Calculated properties

V<sub>2</sub>GeC (P6<sub>3</sub>/mmc), neutral vacancy on the C sublattice, at the C-rich extreme by r2SCAN => unrelaxed formation energy 2.16 eV, change of net moment 0.0 μB